Calculated properties

a Pbcn-phase ZrO2 supercell with substitutional doping of 6.25 Y per 100 cations and 3.12 Cl per 100 anions (stress-free, one quasi-random Zr30Y2O62Cl2 cell) was studied in HSE06 on r2SCAN+rVV10 geometries (remark: not checked against measurements), where its theoretical bandgap (counting any defect levels) equals 5.78 eV.
Y-doped polar orthorhombic HfO2 (Pca2₁) with Y on 12.5% of cation sites and charge-compensating vacancies on 3.12% of O sites ((001) film at -2% biaxial strain, one quasi-random Hf28Y4O62 cell) was studied in r2SCAN+rVV10 (remark: not checked against measurements), where its theoretical bandgap (counting any defect levels) equals 4.36 eV.
Within HSE06 on r2SCAN+rVV10 geometries, rutile TiO2 with 1 Dy_Ti and 1 H_i per 16-f.u. cell (lowest arrangement found, stress-free, space group P1) (remark: not checked against measurements; the rutile cell can't hold a distortion that may lower it; 4f levels left out) is found to have a theoretical bandgap of 3.49 eV.
Within HSE06 on r2SCAN+rVV10 geometries, wurtzite GaN co-doped with Li (4.17% of cation sites) and Hf (8.33% of cation sites) (stress-free, one quasi-random Ga42Hf4Li2N48 cell, lowest unconstrained path found for polarization reversal in 48 formula units) is found to have a theoretical bandgap (at the transition state) of 2.74 eV.
Within HSE, Gd,Ge-codoped m-Hf0.5Zr0.5O2 (P21/c), 6.25% Gd and 3.12% Ge per cation site, compensating V_O on 1.56% of O sites (stress-free, one quasi-random Zr15Hf14Gd2GeO63 cell) (remark: not checked against measurements; 4f levels left out) is found to have a theoretical bandgap (counting any defect levels) of 5.40 eV.
Within DD-PBE0 on r2SCAN+rVV10 geometries, (Bi + Ta)-doped rutile TiO2 (16-f.u. cell, Ti sites substituted with 1 Bi and 1 Ta) (lowest arrangement found, stress-free, space group P1) (remark: not checked against measurements; the rutile cell can't hold a distortion that may lower it) is found to have a theoretical bandgap of 2.22 eV.
Within HSE06 on r2SCAN+rVV10 geometries, In-doped polar orthorhombic ZrO2 (Pca2₁) with In on 6.25% of cation sites and charge-compensating vacancies on 1.56% of O sites ((001) film at +2% biaxial strain, one quasi-random Zr30In2O63 cell, uniform polarization reversal with the polar and spacer layers swapping roles) (remark: the band's highest image may be no saddle) is found to have a theoretical bandgap (at the transition state) of 4.93 eV.
antipolar orthorhombic (Pbca) ZrO2 with N on 3.12% of the anion sites and H on 3.12% of the anion sites (stress-free, Zr32O60N2H2 cell) was studied in r²SCAN (remark: not checked against measurements), where its theoretical bandgap (counting any defect levels) equals 3.76 eV.
Gd- and F-doped o-HfO2 (Pca2₁), Gd on 6.25% of cation sites and F on 3.12% of anion sites (stress-free, one quasi-random Hf30Gd2O62F2 cell, uniform polarization reversal through the tetragonal structure) was studied in HSE06 on r2SCAN+rVV10 geometries (remark: the tetragonal structure is distorted; 4f levels left out), where its theoretical bandgap (at the transition state) equals 6.36 eV.
Within HSE06 on r2SCAN+rVV10 geometries, Pca2₁ ZrO2 with 6.25% Sn on the cation sites ((111) film at -2% biaxial strain, one quasi-random Zr30Sn2O64 cell, uniform polarization reversal with oxygen crossing the cation planes, through Pbcm) is found to have a theoretical bandgap (at the transition state) of 5.48 eV.
Within GGA-PBEsol, AlN with 6.25% cation-site Zr doping compensated by 2.08% cation-site vacancies in the layered-hexagonal (h-BN-type) phase, layers held planar (clamped to the wurtzite phase's (0001) plane at -1% biaxial strain, one quasi-random Al44Zr3N48 cell) (remark: the same calculation in HSE06 missed its lab check) is found to have a theoretical bandgap (counting any defect levels) of 2.35 eV.
monoclinic (P21/c) Hf0.5Zr0.5O2 with Y on 6.25% of the cation sites and P on 6.25% of the cation sites (stress-free, one quasi-random Hf14Zr14Y2P2O64 cell) was studied in HSE (remark: not checked against measurements), where its theoretical bandgap (counting any defect levels) equals 5.41 eV.
Within HSE06 on r2SCAN+rVV10 geometries, perovskite-type BaTiO3 containing 1 K on Ba sites and 1 Nb on Ti sites per 8 formula units (one quasi-random cell, stress-free, space group Cm) (remark: not checked against measurements) is found to have a theoretical bandgap of 3.59 eV.
Within HSE06 on r2SCAN+rVV10 geometries, a NbOClBr monolayer adopting the NbOI2 structure, bridging Cl and Br alternating, metals dimerized across Cl (relaxed from a polar start) (remark: not checked against measurements) is found to have a theoretical bandgap of 1.84 eV.
Within HSE06 on r2SCAN+rVV10 geometries, an α-In2Se3-type monolayer of In2SSe2 (Se-In-S-In-Se from the bottom) (relaxed from a polar start, fourfold metal below and sixfold above) (remark: not checked against measurements) is found to have a theoretical bandgap of 1.64 eV.
La/V co-doped tetragonal HfO2 (P42/nmc) with 3.12% La and 3.12% V on the cation sites (stress-free, one quasi-random Hf30LaVO64 cell) was studied in r2SCAN+rVV10 (remark: not checked against measurements; the tetragonal cell is distorted, and is tetragonal only on average), where its theoretical bandgap (counting any defect levels) equals 2.70 eV.